Relaxed structures from a DFT study of interstitial Li at the Ga core of the perfect 60° dislocation in GaP (F-43m)

They can include metastable forms and reference structures, such as a clean host or a free molecule. Learned potentials proposed many of the starting structures, and made any amorphous part.

The defect in the dipole's cell (Ga288LiP288, charge -1), relaxed in r2SCAN:
577
Lattice="18.2202 -18.9769 -0.8794 21.7806 18.9769 0.4988 0 0 15.4207" pbc="T T T"
P 23.859 -0.41 -0.214
P 22.122 -3.562 0.002
Ga 17.616 -2.769 -0.012
Ga 24.341 -2.753 0.011
P 20.066 -6.722 0.144
Ga 22.283 -5.93 0.125
P 15.467 -3.61 0.069
P 19.857 -16.207 0.182
Ga 15.5 -15.421 0.239
Ga 22.144 -15.411 0.185
P 22.299 -13.038 0.215
Ga 17.862 -12.252 0.242
Ga 24.572 -12.276 0.234
P 17.904 -9.889 0.244
P 24.622 -9.879 0.212
Ga 20.119 -9.089 0.202
P 26.88 -6.645 0.187
Ga 15.631 -5.958 0.202
Ga 29.135 -5.751 0.248
P 29.177 -3.291 0.169
P 15.648 -13.061 0.301
Ga 26.876 -9.069 0.251
P 10.662 -0.664 0.262
Ga 13.52 -9.127 0.359
P 13.467 -6.798 0.36
Ga 11.185 -2.934 0.384
Ga 31.649 -2.628 0.446
P 11.325 -9.905 0.484
Ga 9.105 -6.137 0.589
P 38.918 -0.421 0.6
P 32.291 -0.316 0.645
Ga 34.593 0.42 0.633
P 6.883 -6.79 0.697
P 9.096 -3.848 0.706
Ga 4.986 -2.748 0.841
P 35.06 2.758 0.8
Ga 33.112 6.757 0.926
P 5.527 -0.429 1.032
Ga 7.873 0.298 1.042
Ga 1.19 0.424 0.992
Ga 30.9 3.793 0.981
P 30.889 6.094 1.034
P 8.491 2.631 1.106
Ga 28.667 9.871 1.134
P 28.738 3.009 1.207
Ga 10.911 3.318 1.232
P 10.88 5.776 1.212
P 13.132 9.088 1.229
P 26.459 9.127 1.246
P 24.338 5.945 1.334
Ga 13.124 6.661 1.282
Ga 26.502 6.798 1.257
P 19.873 9.077 1.335
Ga 15.39 9.874 1.297
Ga 22.089 9.884 1.317
P 22.147 12.246 1.337
P 15.455 12.263 1.291
Ga 17.727 13.033 1.34
Ga 24.36 13.074 1.302
P 15.62 2.727 1.417
Ga 24.479 3.593 1.413
P 17.692 5.912 1.366
Ga 19.91 6.71 1.369
P 17.933 15.4 1.389
P 24.537 15.428 1.373
Ga 20.217 16.214 1.406
P 13.86 -0.514 1.499
P 22.323 2.751 1.478
Ga 17.836 3.541 1.451
Ga 16.008 0.367 1.598
P 20.536 -0.42 1.687
P 27.176 -0.337 1.72
Ga 22.711 0.404 1.687
P 18.757 -3.573 1.935
Ga 20.945 -2.769 1.902
P 25.577 -3.509 1.978
Ga 14.344 -2.814 1.977
Ga 27.837 -2.65 2.029
Ga 29.109 0.845 1.967
Ga 18.791 -15.405 2.12
Ga 21.193 -12.245 2.144
P 21.242 -9.873 2.132
Ga 23.482 -9.088 2.13
P 16.743 -6.745 2.13
P 23.447 -6.706 2.067
Ga 18.932 -5.933 2.064
Ga 25.684 -5.891 2.093
P 16.55 -16.23 2.151
P 18.953 -13.041 2.162
Ga 14.59 -12.248 2.244
P 27.997 -9.914 2.197
Ga 16.804 -9.098 2.177
P 30.268 -6.615 2.204
P 14.61 -9.906 2.272
Ga 12.368 -6.038 2.304
Ga 32.563 -5.895 2.332
P 12.255 -3.718 2.29
Ga 10.222 -9.169 2.435
P 32.738 -3.518 2.368
Ga 35.085 -2.756 2.443
P 10.199 -6.862 2.49
P 35.647 -0.429 2.523
Ga 37.909 0.401 2.539
Ga 5.844 -5.969 2.646
Ga 31.409 0.67 2.625
P 5.933 -3.63 2.744
Ga 8.145 -2.972 2.673
Ga 34.087 3.632 2.755
P 34.169 5.963 2.834
P 2.218 -0.395 2.92
P 31.889 2.952 2.883
P 8.764 -0.705 2.995
Ga 4.506 0.413 2.956
P 5.014 2.753 2.991
Ga 7.365 3.475 3.027
P 7.466 5.874 3.048
Ga 29.799 6.818 2.995
P 29.77 9.131 3.039
Ga 9.75 6.629 3.119
Ga 12.008 9.928 3.137
P 12.171 2.611 3.199
Ga 27.695 3.709 3.228
P 14.301 5.888 3.234
P 27.612 6.038 3.164
P 16.518 9.077 3.237
P 23.183 9.09 3.237
Ga 25.373 9.923 3.175
P 25.41 12.262 3.213
Ga 12.62 0.239 3.318
P 25.586 2.789 3.343
Ga 14.407 3.495 3.303
P 21.036 5.92 3.301
Ga 16.541 6.695 3.279
Ga 23.229 6.733 3.261
Ga 18.759 9.866 3.261
P 18.826 12.237 3.269
Ga 21.066 13.043 3.271
P 21.268 15.406 3.328
Ga 23.514 16.244 3.314
P 19.002 2.748 3.401
Ga 21.192 3.557 3.388
P 17.19 -0.428 3.569
Ga 19.364 0.392 3.571
Ga 26.024 0.464 3.637
P 23.87 -0.41 3.652
Ga 17.614 -2.77 3.84
P 15.466 -3.61 3.922
P 22.119 -3.564 3.857
Ga 24.337 -2.754 3.866
P 19.86 -16.207 4.041
Ga 22.145 -15.412 4.042
P 20.064 -6.724 3.999
P 26.88 -6.646 4.043
Ga 22.281 -5.932 3.979
P 29.179 -3.288 4.019
Ga 15.505 -15.422 4.094
P 22.3 -13.038 4.071
Ga 17.864 -12.252 4.097
Ga 24.572 -12.277 4.089
P 17.904 -9.89 4.099
P 24.622 -9.88 4.067
Ga 20.118 -9.09 4.057
Ga 26.876 -9.068 4.106
Ga 15.63 -5.959 4.057
Ga 29.136 -5.744 4.1
P 10.662 -0.662 4.118
P 15.651 -13.062 4.155
Ga 13.517 -9.13 4.215
P 13.466 -6.8 4.215
Ga 11.186 -2.932 4.239
P 11.322 -9.91 4.34
Ga 31.662 -2.648 4.285
Ga 9.105 -6.135 4.444
P 32.399 -0.369 4.426
P 6.882 -6.785 4.55
P 38.923 -0.421 4.469
Ga 34.656 0.406 4.461
P 9.097 -3.846 4.561
Ga 4.985 -2.748 4.696
P 35.071 2.752 4.654
Ga 33.103 6.749 4.785
P 5.524 -0.429 4.888
Ga 7.87 0.297 4.897
Ga 1.192 0.423 4.855
Ga 30.863 3.766 4.862
P 30.883 6.076 4.896
P 8.49 2.631 4.961
Ga 28.664 9.877 4.985
Ga 10.91 3.318 5.088
P 10.88 5.775 5.067
Ga 13.124 6.66 5.139
Ga 26.49 6.821 5.079
P 13.132 9.085 5.086
P 26.453 9.144 5.082
P 28.741 2.917 5.157
P 17.693 5.913 5.22
P 24.335 5.942 5.182
Ga 19.912 6.71 5.223
P 19.873 9.077 5.19
Ga 15.39 9.874 5.156
Ga 22.09 9.884 5.17
P 22.146 12.247 5.191
P 15.454 12.264 5.152
Ga 17.726 13.032 5.198
Ga 24.361 13.071 5.156
P 17.931 15.399 5.25
P 24.536 15.427 5.228
P 15.621 2.727 5.271
P 22.317 2.752 5.328
Ga 17.837 3.541 5.303
Ga 24.478 3.586 5.263
Ga 20.215 16.215 5.264
P 13.863 -0.513 5.353
P 20.516 -0.424 5.534
Ga 16.012 0.368 5.452
Ga 22.685 0.402 5.526
P 27.202 -0.339 5.595
P 18.751 -3.576 5.788
P 25.565 -3.518 5.831
Ga 14.346 -2.813 5.832
Ga 20.936 -2.771 5.752
P 23.441 -6.713 5.922
Ga 18.93 -5.936 5.918
Ga 25.675 -5.894 5.945
Ga 27.819 -2.636 5.864
P 16.547 -16.233 6.009
Ga 18.788 -15.408 5.977
P 18.951 -13.044 6.018
Ga 21.191 -12.248 5.999
P 21.239 -9.877 5.987
Ga 16.803 -9.099 6.032
Ga 23.479 -9.092 5.984
P 16.741 -6.746 5.984
Ga 14.591 -12.249 6.097
P 14.61 -9.907 6.127
P 27.997 -9.914 6.052
P 30.266 -6.612 6.058
P 12.256 -3.716 6.145
Ga 12.37 -6.035 6.159
Ga 32.56 -5.888 6.194
P 32.73 -3.508 6.233
Ga 29.122 0.775 6.211
Ga 10.224 -9.162 6.288
P 10.201 -6.856 6.344
Ga 35.079 -2.752 6.3
Ga 31.473 0.601 6.34
P 35.631 -0.426 6.4
Ga 37.895 0.398 6.407
Ga 5.844 -5.969 6.502
Ga 8.145 -2.972 6.528
P 5.933 -3.63 6.599
Ga 34.083 3.627 6.606
P 31.902 2.913 6.725
P 34.173 5.959 6.686
P 8.764 -0.705 6.85
P 2.217 -0.396 6.782
Ga 4.506 0.412 6.814
P 5.014 2.752 6.848
Ga 29.787 6.836 6.838
Ga 7.365 3.475 6.883
P 7.466 5.873 6.904
P 29.771 9.147 6.89
Ga 27.656 3.827 7.01
P 27.576 6.128 7.003
Ga 9.75 6.629 6.974
Ga 12.007 9.931 6.992
Ga 25.376 9.917 7.029
P 12.172 2.611 7.053
P 14.302 5.887 7.09
Ga 16.542 6.695 7.134
Ga 23.231 6.734 7.11
P 16.519 9.077 7.094
P 23.183 9.091 7.091
Ga 18.76 9.866 7.116
P 18.826 12.237 7.126
P 25.411 12.258 7.068
Ga 21.067 13.043 7.127
Ga 12.621 0.239 7.172
P 25.587 2.795 7.188
Ga 14.408 3.495 7.158
Ga 21.189 3.557 7.239
P 21.037 5.92 7.156
P 21.267 15.406 7.186
Ga 23.513 16.243 7.171
P 19 2.748 7.256
P 17.19 -0.428 7.426
Ga 19.365 0.392 7.428
Ga 25.946 0.438 7.415
P 23.803 -0.416 7.499
P 22.102 -3.572 7.709
Ga 17.615 -2.77 7.696
Ga 24.311 -2.754 7.701
Ga 22.275 -5.938 7.832
P 15.467 -3.61 7.778
P 19.857 -16.209 7.898
Ga 22.144 -15.413 7.899
P 22.299 -13.04 7.927
Ga 24.571 -12.278 7.944
P 24.62 -9.881 7.922
Ga 20.115 -9.094 7.912
P 20.059 -6.728 7.854
P 26.878 -6.647 7.895
Ga 15.632 -5.957 7.912
Ga 29.13 -5.738 7.95
P 29.171 -3.283 7.855
Ga 15.498 -15.425 7.95
P 15.648 -13.065 8.01
Ga 17.86 -12.255 7.953
P 17.9 -9.893 7.954
Ga 26.875 -9.07 7.96
P 10.663 -0.661 7.973
Ga 13.52 -9.126 8.069
P 13.467 -6.797 8.07
Ga 11.186 -2.931 8.094
Ga 31.666 -2.6 8.145
P 11.325 -9.901 8.193
Ga 9.106 -6.134 8.299
P 38.91 -0.421 8.337
P 32.333 -0.309 8.315
Ga 34.601 0.406 8.332
P 6.883 -6.783 8.406
P 9.097 -3.845 8.416
P 35.066 2.747 8.506
Ga 4.986 -2.749 8.552
Ga 33.108 6.761 8.631
P 5.526 -0.43 8.744
Ga 1.184 0.422 8.716
Ga 30.873 3.803 8.67
P 30.886 6.104 8.735
Ga 7.872 0.297 8.753
Ga 29.059 0.83 8.793
P 8.491 2.631 8.817
Ga 28.665 9.879 8.841
P 28.688 3.114 8.945
Ga 10.912 3.318 8.943
P 10.881 5.776 8.922
P 13.133 9.087 8.941
P 24.331 5.948 9.038
Ga 13.125 6.661 8.994
Ga 26.484 6.832 8.953
P 19.875 9.077 9.045
P 26.451 9.152 8.951
Ga 15.39 9.876 9.012
Ga 22.092 9.883 9.025
P 22.148 12.246 9.046
P 15.454 12.267 9.01
Ga 24.362 13.07 9.011
P 15.621 2.727 9.127
Ga 24.467 3.592 9.091
P 17.694 5.912 9.076
Ga 19.913 6.71 9.077
Ga 17.726 13.035 9.056
P 17.926 15.402 9.108
P 24.537 15.425 9.083
Ga 20.211 16.214 9.122
P 13.863 -0.513 9.209
P 22.311 2.754 9.185
Ga 17.837 3.541 9.159
Ga 16.011 0.368 9.308
P 20.512 -0.424 9.401
P 27.115 -0.321 9.425
Ga 22.677 0.406 9.392
P 18.751 -3.577 9.647
Ga 20.937 -2.771 9.611
Ga 27.749 -2.657 9.644
P 25.529 -3.524 9.675
Ga 14.346 -2.813 9.687
Ga 18.785 -15.408 9.833
P 21.238 -9.878 9.842
Ga 23.477 -9.094 9.839
P 16.74 -6.749 9.84
P 23.437 -6.714 9.776
Ga 18.929 -5.937 9.774
Ga 25.671 -5.902 9.795
P 16.542 -16.234 9.865
P 18.95 -13.044 9.873
Ga 14.579 -12.258 9.95
Ga 21.189 -12.249 9.854
P 27.997 -9.913 9.906
Ga 16.8 -9.103 9.887
P 30.268 -6.607 9.906
P 14.606 -9.914 9.981
Ga 12.37 -6.036 10.014
Ga 32.562 -5.879 10.05
P 12.256 -3.716 10
Ga 10.223 -9.164 10.143
P 32.725 -3.497 10.089
P 10.2 -6.857 10.2
Ga 35.073 -2.749 10.16
Ga 31.176 0.668 10.165
P 35.59 -0.418 10.27
Ga 37.871 0.399 10.273
Ga 5.845 -5.968 10.358
Ga 8.146 -2.972 10.384
Ga 34.052 3.607 10.443
P 5.935 -3.63 10.455
P 34.157 5.946 10.535
P 2.218 -0.398 10.637
P 31.849 2.909 10.554
P 8.766 -0.705 10.705
Ga 4.507 0.411 10.669
P 5.014 2.752 10.704
Ga 7.365 3.475 10.739
Ga 29.79 6.83 10.69
P 29.77 9.142 10.746
P 7.466 5.874 10.759
Ga 9.75 6.629 10.829
Ga 12.008 9.931 10.847
P 12.172 2.611 10.909
Ga 27.631 3.799 10.873
P 14.303 5.887 10.945
P 27.581 6.11 10.875
P 16.52 9.077 10.949
P 23.184 9.091 10.948
Ga 25.373 9.925 10.892
P 25.41 12.263 10.927
Ga 12.622 0.239 11.028
P 25.556 2.821 11.045
Ga 14.409 3.495 11.014
P 21.035 5.922 11.013
Ga 16.543 6.694 10.989
Ga 23.228 6.735 10.967
Ga 18.762 9.865 10.972
P 18.828 12.236 10.981
Ga 21.069 13.041 10.983
P 21.268 15.403 11.04
Ga 23.514 16.24 11.026
P 18.999 2.747 11.113
Ga 21.187 3.56 11.095
Li 28.923 -0.617 11.188
P 17.187 -0.429 11.285
Ga 19.36 0.392 11.29
Ga 25.957 0.497 11.286
P 23.831 -0.407 11.365
P 15.466 -3.61 11.634
P 22.114 -3.565 11.569
Ga 17.614 -2.77 11.553
Ga 24.326 -2.745 11.574
P 20.062 -6.725 11.71
P 26.874 -6.643 11.749
Ga 22.279 -5.933 11.69
P 29.157 -3.265 11.71
P 19.857 -16.208 11.752
Ga 15.489 -15.425 11.799
Ga 22.144 -15.412 11.754
P 22.299 -13.038 11.782
Ga 17.858 -12.254 11.807
Ga 24.572 -12.277 11.8
P 17.901 -9.892 11.81
P 24.621 -9.879 11.777
Ga 20.116 -9.091 11.767
Ga 26.876 -9.071 11.815
Ga 15.631 -5.958 11.768
Ga 29.13 -5.763 11.801
P 10.664 -0.662 11.828
P 15.643 -13.064 11.864
Ga 13.52 -9.128 11.923
P 13.467 -6.798 11.925
Ga 11.187 -2.931 11.95
P 11.325 -9.905 12.047
Ga 31.665 -2.607 12.01
P 32.169 -0.266 12.137
Ga 9.106 -6.134 12.154
P 38.91 -0.422 12.187
Ga 34.519 0.423 12.18
P 6.884 -6.785 12.262
P 9.097 -3.845 12.272
Ga 4.987 -2.75 12.407
P 35.045 2.754 12.354
Ga 30.897 3.793 12.521
Ga 33.111 6.756 12.484
P 5.529 -0.431 12.598
Ga 7.874 0.297 12.608
Ga 1.185 0.423 12.569
P 30.888 6.095 12.59
P 8.492 2.631 12.672
Ga 28.667 9.878 12.697
P 28.725 3.051 12.775
Ga 10.912 3.318 12.798
P 10.881 5.776 12.777
Ga 13.125 6.66 12.849
Ga 26.485 6.835 12.81
P 13.133 9.087 12.795
P 26.452 9.154 12.81
P 17.694 5.912 12.932
P 24.331 5.954 12.899
Ga 19.913 6.709 12.935
P 19.875 9.076 12.901
Ga 15.39 9.876 12.866
Ga 22.092 9.882 12.882
P 22.149 12.244 12.902
P 15.455 12.267 12.862
Ga 17.728 13.034 12.91
Ga 24.363 13.068 12.871
P 24.539 15.424 12.94
P 15.622 2.727 12.983
P 22.307 2.755 13.044
Ga 17.838 3.541 13.016
Ga 24.457 3.602 12.963
P 17.928 15.401 12.962
Ga 20.213 16.212 12.976
P 13.862 -0.514 13.066
Ga 16.01 0.368 13.166
Ga 22.684 0.408 13.249
P 20.518 -0.423 13.258
P 27.184 -0.321 13.27
P 18.755 -3.575 13.502
P 25.573 -3.503 13.539
Ga 14.345 -2.814 13.543
Ga 20.941 -2.77 13.469
P 23.447 -6.705 13.632
Ga 18.931 -5.934 13.63
Ga 27.832 -2.656 13.603
P 16.535 -16.232 13.715
Ga 18.782 -15.407 13.685
P 18.949 -13.042 13.727
Ga 21.19 -12.246 13.709
P 21.241 -9.874 13.697
Ga 16.804 -9.098 13.742
Ga 23.482 -9.087 13.695
P 16.742 -6.745 13.696
Ga 25.684 -5.889 13.658
Ga 29.054 0.951 13.658
Ga 14.591 -12.247 13.807
P 14.61 -9.906 13.837
P 27.997 -9.913 13.762
P 30.266 -6.604 13.766
Ga 12.37 -6.037 13.87
Ga 32.562 -5.88 13.899
P 12.256 -3.717 13.856
P 32.729 -3.493 13.944
Ga 10.225 -9.166 13.998
Ga 35.077 -2.748 14.011
P 10.201 -6.859 14.055
P 35.568 -0.411 14.096
Ga 37.861 0.402 14.11
Ga 5.845 -5.971 14.215
Ga 8.145 -2.973 14.239
Ga 31.383 0.685 14.191
P 5.934 -3.632 14.311
Ga 34.095 3.636 14.31
P 31.896 2.961 14.427
P 34.169 5.966 14.394
P 2.224 -0.397 14.486
Ga 4.511 0.412 14.521
Ga 29.803 6.827 14.549
P 8.763 -0.706 14.561
P 5.016 2.752 14.557
Ga 7.366 3.475 14.593
P 7.467 5.874 14.614
P 29.773 9.139 14.602
Ga 27.65 3.797 14.725
P 27.597 6.102 14.721
Ga 9.751 6.629 14.684
Ga 12.008 9.931 14.7
P 12.171 2.61 14.764
P 14.302 5.887 14.8
Ga 16.542 6.693 14.844
Ga 23.23 6.735 14.83
P 16.52 9.075 14.802
P 23.184 9.091 14.807
Ga 18.761 9.864 14.826
Ga 25.376 9.916 14.755
P 18.828 12.234 14.834
P 25.411 12.257 14.786
Ga 21.069 13.04 14.837
Ga 12.619 0.238 14.883
P 25.574 2.815 14.898
Ga 14.407 3.495 14.869
P 21.037 5.921 14.871
P 21.271 15.402 14.893
Ga 23.516 16.243 14.879
P 19.001 2.748 14.971
Ga 21.19 3.559 14.958
P 17.191 -0.428 15.141
Ga 19.366 0.393 15.147
Ga 25.991 0.495 15.183
